Simulation summary

[DFT (PBEsol)] CdPbSeTe in P3m1: directionally averaged hole effective mass (harmonic mean) = 0.378 mₑ
[r2SCAN meta-GGA] CdAlS2Cl in P2/m, at 1.5 GPa: directionally averaged hole effective mass (harmonic mean) = 0.875 mₑ